Computed values

## Rh self-diffusion along the coincidence interface of Rh(111) with N-terminated WC-type TaN(0001), 16:13 surface unit cells, twist angle 13.9°, in-plane strain in TaN of 1.5% and 1.5%
RPBE results
remark: the same calculation in r2SCAN missed its lab check; an idealized interface; may depend on the cell's width
activation energy in the easiest direction minus the bulk value: -1.94 eV

## S diffusion in the Σ9 symmetric tilt grain boundary of fcc Ag with (221) boundary plane and [1-10] tilt axis
PBEsol results
remark: the same calculation in r2SCAN missed its lab check; may depend on the cell's width
activation energy in the easiest direction minus the bulk value: -0.79 eV
Q_gb,min − Q_bulk + E_seg: -1.23 eV

## Cu diffusion along the Σ7 (321)[-111] symmetric tilt grain boundary in fcc Au
PBEsol results
remark: the same calculation in r2SCAN missed its lab check; may depend on the cell's width
activation energy in the easiest direction minus the bulk value: -0.35 eV
Q_gb,min − Q_bulk + E_seg: -0.49 eV

## intergranular self-diffusion of ruthenium along the (10-11)[1-210] symmetrical tilt boundary in its hcp phase
RPBE results
remark: the same calculation in r2SCAN missed its lab check; may depend on the cell's width
activation energy in the easiest direction minus the bulk value: -1.66 eV

## Cd grain-boundary diffusion in fcc Cu along the Σ5 (210)[001] symmetric tilt boundary
PBEsol results
remark: the same calculation in r2SCAN missed its lab check; may depend on the cell's width
activation energy in the easiest direction minus the bulk value: -0.45 eV
Q_gb,min − Q_bulk + E_seg: -1.29 eV

## Mo self-diffusion along the coincidence interface of Mo(110) with bcc Ta(110), matched at 9:8 surface cells, rotated by 19.5°, Ta strained by 1.1% and 1.1%
r2SCAN results
remark: this method missed its lab check; an idealized interface; metastable, as the host can rebuild around the defect; the defect probably lies lower away from the interface; an atom of the conductor has entered the other material
activation energy in the easiest direction minus the bulk value: 0.34 eV

## Al diffusion along the coincidence interface of Cu(111) with Ta-terminated WC-type TaN(0001), 4:3 surface unit cells, twist angle 30°, in-plane strain in TaN of -0.6% and -0.6%
RPBE results
remark: the same calculation in r2SCAN missed its lab check; an idealized interface; may depend on the cell's width
activation energy in the easiest direction minus the bulk value: -0.75 eV
Q_gb,min − Q_bulk + E_seg: -0.94 eV

## Ga diffusion along the Σ7 (321)[-111] symmetric tilt grain boundary in fcc Al
r2SCAN results
remark: this method missed its lab check; may depend on the cell's width
activation energy in the easiest direction minus the bulk value: -0.50 eV
Q_gb,min − Q_bulk + E_seg: -0.79 eV

## O diffusion along the bcc Mo Σ5[001](310) STGB
r2SCAN results
remark: this method missed its lab check; the saddle lies below the minimum in this method, so it's no true barrier
activation energy in the easiest direction minus the bulk value: 0.90 eV
Q_gb,min − Q_bulk + E_seg: -1.31 eV

## Al self-diffusion along the coherent interface of Al(111) with Ti-terminated TiN(111), 1:1 surface unit cells, twist angle 0°, in-plane strain in TiN of -5.6% and -5.6%
r2SCAN results
remark: this method missed its lab check; an idealized interface; may depend on the cell's width
activation energy in the easiest direction minus the bulk value: 0.00 eV

## Re grain-boundary diffusion in fcc Ir along the Σ5 (210)[001] symmetric tilt boundary
PBEsol results
remark: the same calculation in r2SCAN missed its lab check; not relaxed in its magnetic state
activation energy in the easiest direction minus the bulk value: -2.07 eV
Q_gb,min − Q_bulk + E_seg: -2.15 eV

## Rh self-diffusion along the coincidence interface of Rh(111) with Ti(0001), matched at 16:13 surface cells, rotated by 13.9°, Ti strained by 1.6% and 1.6%
PBEsol results
remark: the same calculation in r2SCAN missed its lab check; an idealized interface; metastable, as the host can rebuild around the defect; the defect probably lies lower away from the interface; a lower path may exist
activation energy in the easiest direction minus the bulk value: -0.85 eV

## Mo self-diffusion along the coincidence interface of Mo(110) with N-terminated WC-type TaN(0001), 15:14 surface unit cells, twist angle 0.4°, in-plane strain in TaN of 1.4% and -0.7%
RPBE results
remark: the same calculation in r2SCAN missed its lab check; an idealized interface; may depend on the cell's width
activation energy in the easiest direction minus the bulk value: -0.90 eV

## Cu self-diffusion along the coincidence interface of Cu(111) with C-terminated 3C-SiC(-1-1-1), 13:9 surface unit cells, twist angle 13.9°, in-plane strain in SiC of -1.4% and -1.4%
r2SCAN results
remark: this method missed its lab check; an idealized interface; may depend on the cell's width
activation energy in the easiest direction minus the bulk value: -0.84 eV